Calculated properties

compound; symmetry; system; method; remark; result
monoclinic TiSe2; C2/m, #12; -; vdW-DF2; -; DOS within ~0.4 eV of EF 0.314 states/eV per atom
NbSi3C4; P3m1; -; rSCAN; -; DOS within ~0.4 eV of EF 0.234 states/eV per atom
tetragonal ordered Sn0.75Ge0.25; I-42d, #122; -; GGA-PBE; -; "DOS within ~0.4 eV of EF 0.519 states/eV per atom; alloy formation energy referenced to the I41/amd phases of tin and germanium 13.90 meV atom⁻¹"
TaNbC2; Pmma; W substituting for Nb, 1 in 8; GGA-PBE; -; DOS within ~0.4 eV of EF 0.405 states/eV per atom
trigonal ordered SnS1.5Te0.5; P3m1, #156; neutral Sn monovacancy (VSn) (next to 6 S), 24-atom cell; r2SCAN+D3(BJ); doubtful: the cell, or its vacuum, may be too small for this result; DOS within ~0.4 eV of EF 0.236 states/eV per atom
orthorhombic RbCs2; Fmmm, #69; -; revPBE+D3(BJ); -; DOS within ~0.4 eV of EF 1.069 states/eV per atom
TiMoS4; P-6m2; neutral Mo-on-Ti antisite, 24-atom cell; revPBE; -; DOS within ~0.4 eV of EF 0.335 states/eV per atom
Hf6O; P-31c; -; LDA; -; DOS within ~0.4 eV of EF 0.633 states/eV per atom
pyrite-type PdSe2; -; neutral Se monovacancy (VSe), 24-atom cell; LDA; -; DOS within ~0.4 eV of EF 0.575 states/eV per atom
tetragonal Ni11CoFe3Mn; P4/mmm, #123; -; LDA; -; "DOS within ~0.4 eV of EF 1.071 states/eV per atom; electron spin polarization in an energy window around EF -28.75 %; largest local spin magnetic moment μ_spin 2.770 Bohr magnetons"
AlB2-type VB2; P6/mmm, #191; Mn substituting for vanadium (Mn_V), 1 in 8; PBE+rVV10L; -; "DOS within ~0.4 eV of EF 0.445 states/eV per atom; electron spin polarization in an energy window around EF 7.00 %; net magnetic moment of the simulation cell (spin only) 1.995 Bohr magnetons; largest local spin magnetic moment μ_spin 1.965 Bohr magnetons"
purple plague (AuAl2); Fm-3m; neutral Au vacancy, 24-atom cell; r²SCAN; -; DOS within ~0.4 eV of EF 0.298 states/eV per atom
Hf3VN4; R-3m; -; RPBE; -; DOS within ~0.4 eV of EF 0.446 states/eV per atom
TaWSe2Te2; P3m1; S substituting for Te (next to 3 Ta), 1 in 8; r2SCAN+D3(BJ); doubtful; DOS within ~0.4 eV of EF 0.334 states/eV per atom
cubic Cu5Lu; -; neutral Lu monovacancy (VLu), 24-atom cell; GGA-PBE; -; DOS within ~0.4 eV of EF 0.455 states/eV per atom
vacancy-ordered double perovskite WRb2Cl6; -; -; r2SCAN+SOC; doubtful: the average over energy may be far from the value at the Fermi level itself, and can even change the other way; DOS within ~0.4 eV of EF 0.663 states/eV per atom
NiAs-type CuSn; P6_3/mmc, #194; neutral antisite Sn on the Cu sublattice (SnCu), 32-atom cell; GGA-PBEsol; -; DOS within ~0.4 eV of EF 0.367 states/eV per atom
tetragonal ordered Zr0.5Ti0.5Mg0.75Cd0.25; I4mm, #107; Ta substituting for Zr (TaZr) (site 2 of 2), 10% Ta; GGA-PBEsol; -; DOS within ~0.4 eV of EF 0.728 states/eV per atom
TiNbC2; R-3m; B substituting for C, 25% B; revTPSS; -; DOS within ~0.4 eV of EF 0.297 states/eV per atom
AgTaS3; Cmcm; neutral Ta-on-Ag antisite, 30-atom cell; r²SCAN; -; DOS within ~0.4 eV of EF 0.241 states/eV per atom
rhombohedral HfBaCCl; R3m, #160; Sr substituting for Ba (SrBa), 14.3% Sr; GGA-PBE; -; DOS within ~0.4 eV of EF 0.362 states/eV per atom
rhombohedral ReSSe; R3m, #160; -; PBE+D3(BJ); -; DOS within ~0.4 eV of EF 0.655 states/eV per atom
orthorhombic Hf3P2; Pnma, #62; W substituting for Hf (WHf) (site 1 of 3), 1 in 24; GGA-PBEsol; -; DOS within ~0.4 eV of EF 0.462 states/eV per atom
trigonal Ga2PN; P3m1, #156; -; GGA-PBE; -; DOS within ~0.4 eV of EF 0.076 states/eV per atom